Computed values

| compound | space group | case | theory | result | expt. |
|---|---|---|---|---|---|
| Eu2BeGe3 | P6/mmm | - | r2SCAN meta-GGA | calculated Eg 0.00 eV | - |
| FeScO3 | P63cm | - | r2SCAN+U | V/N 11.1 Å^3/atom | - |
| 1T-RhTe2 | P-3m1 | - | optB86b-vdW | net magnetization 0.00 μB per atom | - |
| Li5CuS3 | P3m1 | - | PBEsol, fully quasi-harmonic | fully quasi-harmonic average linear thermal expansivity at 300 K using the PBEsol functional 27.9 ppm/K | - |
| Cs2NaLaH6 | Fm-3m | - | GGA-PBE | K0 14 GPa | - |
| RbNiF4 | Pmma | - | r2SCAN+U | maximum magnetic moment on an individual atom 0.89 μ_B; saturation magnetic polarisation Js 0.00 T; energetic preference for ferromagnetism over the lowest-lying alternative ordering -20 meV per magnetic atom | - |
| AmAsS | P4/nmm | - | r2SCAN meta-GGA | V/N 21.5 Å^3/atom | - |
| KCuFeSe2 | Cccm | - | r2SCAN+rVV10 | net magnetization 0.00 μB per atom | - |
| TlAgSe | P-62m | - | r2SCAN+rVV10 | formation energy per atom -0.23 eV atom⁻¹ | TlAgSe (phase not stated): formation enthalpy = -74.3 kJ/mol (298 K, EMF) |
| Na2Zn2O3 | P21/c | - | r2SCAN meta-GGA | net magnetization 0.00 μB per atom | - |
| Li7Mo8O16 | Cm | - | r2SCAN+U | V/N 10.6 Å^3/atom | - |
| LiPmO2 | P4/mmm | - | r2SCAN meta-GGA | formation energy per atom -2.90 eV atom⁻¹ | - |
| Li2NbSe2Br | P63/mmc | - | r2SCAN+rVV10, harmonic | lowest zone-center optical phonon frequency from r2SCAN (imaginary modes shown as negative) 34 cm-1; max. phonon frequency at q = 0 (r2SCAN, without NAC) 413 cm-1; lowest cell-doubling phonon frequency (r2SCAN, negative if imaginary) 21 cm-1; r2SCAN most negative phonon frequency (0 if no imaginary modes) 0 cm-1; max. phonon freq. (r2SCAN) 413 cm-1; first moment of the normalized r2SCAN phonon density of states 199 cm-1 | - |
| Ba2Eu2Sb2O | I4/mmm | - | GGA-PBE | calculated Eg 0.00 eV | - |
| Rb2PtF6 | P-3m1 | - | r2SCAN+rVV10 | V/N 15.7 Å^3/atom | - |
| NaPbLuF6 | P-62c | - | PBE0 | V/N 13.1 Å^3/atom | - |
| FeSbO2F2 | C2/c | - | r2SCAN+U | net magnetization 0.00 μB per atom | - |
| Th6O3N3Te8 | P-4m2 | no spin | r2SCAN+rVV10 | formation energy per atom -2.03 eV atom⁻¹ | - |
| BaCuNbSe4 | I-4 | - | r2SCAN+rVV10 | V/N 26.6 Å^3/atom | - |
| Y3SbTe2Cl2 | Cmmm | - | r2SCAN+rVV10 | crystal density 4.76 g/cm3; ΔE vs. competing phases 39 meV per atom; crystal binding energy relative to isolated atoms 4.85 eV atom⁻¹ | - |
| BaSrTe2 | R-3m | - | GGA-PBE | net magnetization 0.00 μB per atom | - |
| NbOBr2 | C2 | - | HSE06 hybrid DFT | calculated lowest direct bandgap 1.95 eV | - |
| HeLiBr | P63mc | - | r2SCAN+D4 | formation energy per atom -1.08 eV atom⁻¹ | - |
| FeH(OH)F2·H2O | Cm | - | r2SCAN+rVV10 | calculated lowest direct bandgap 2.01 eV | - |
| CsRbCuP | Ama2 | - | HSE06 hybrid DFT | calculated Eg 1.85 eV | - |
| Rb2CaSi4 | P21/m | - | HSE06 hybrid DFT | calculated lowest direct bandgap 2.10 eV | - |
| Sr2AsI2 | C2/m | - | r2SCAN+rVV10 | net magnetization 0.00 μB per atom | - |
| C6N4S6 | P-1 | - | r2SCAN+D4 | crystal density 2.07 g/cm3; ΔE vs. competing phases 337 meV per atom | - |
| K2Sn2S5 | C2/c | - | r2SCAN meta-GGA | V/N 26.9 Å^3/atom | - |
| LaGdIr6B4 | P6/mmm | - | r2SCAN meta-GGA | net magnetization 0.59 μB per atom | - |
| Cs2SiF6 | Fm-3m | - | r2SCAN meta-GGA | net magnetization 0.00 μB per atom | - |
| Sr2FeCuP2F2 | Pccm | - | r2SCAN meta-GGA | formation energy per atom -2.08 eV atom⁻¹ | - |